Compound; Symmetry; Case; Functional; Remark; Result
amorphous In-Zn-O with In:Zn = 1:1; -; "O atom (bonded to 3 In and 1 Zn; 2.49 Å from the defect) at an O vacancy holding one H (charge -1; as H on metal; the missing O was bonded to 4 In; nearest metals In at 1.9 Å, In at 2.1 Å, In at 2.3 Å, In at 2.6 Å and Zn at 3.1 Å)"; HSE06 on r2SCAN geometries; "such values missed their lab check; a learned potential made the glass; it may ionize in a larger cell; metals trap two of the electrons, and in HSE06 such forms are almost never as stable as charge +1"; NQCC C_Q for ¹⁷O 2.72 MHz
Zr; P63/mmc; Ta on Zr's site at the I2 stacking fault on (0001); r2SCAN; not checked against measurements; E_seg at the site nearest the fault plane, negative for binding -0.145 eV
gas-phase reaction SiCl(CH3)3 + SiH3NHSiH3 → Si(CH3)3(N(SiH3)2) + HCl; -; "second reactant: a molecular model of an imide bridge; surface modeled: silicon nitride"; PBE0-D3(BJ)//ωB97X-D3(BJ); not checked against measurements; ΔH_rxn at 298 K 38.0 kJ mol⁻¹
Ru(0001) surface with a 1/4 ML p(2×2) oxygen adlayer in hcp hollow sites; -; "F atom (bonded to B; one of 2 alike) of intact adsorbed BF3, coverage = 0.99/nm2"; r2SCAN ΔSCF on r2SCAN+rVV10 geometries; its lab check passed, but had no case like this; binding energy E_b of the fluorine 1s level with respect to the Fermi energy after calibration to one experimental line 685.25 eV